DFT results

| Compound | Space group | Functional | Frequency ω of the strongest infrared-active mode [cm-1] | Intensity of the strongest infrared line [km/mol] | Total infrared intensity [km/mol] | Wavenumber of the highest-lying longitudinal polar phonon [cm-1] |
|---|---|---|---|---|---|---|
| orthorhombic CuNd2RbS4 | Cmcm | r²SCAN | 178 | 1120 | 3245 | 327 |
| tetragonal RhAgCaF6 | P4_2nm | r²SCAN | 481 | 542 | 2273 | 561 |
| SbSBr | Pnma | r2SCAN+rVV10 and r2SCAN | 34 | 486 | 1108 | 333 |
| Ta2O5 | Cmcm | r²SCAN | 533 | 2757 | 9238 | 931 |
| triclinic Pb2B2O5 | P1 | r²SCAN | 1336 | 987 | 8915 | 1381 |
| monoclinic Lu13Gd3O24 | C2 | r2SCAN and HSE06 | 279 | 4268 | 30099 | 621 |
| Ag5VO4F2 | Amm2 | r²SCAN | 777 | 1763 | 6343 | 840 |
| hexagonal AlScCO | P6_3mc | r²SCAN | 600 | 2639 | 6163 | 826 |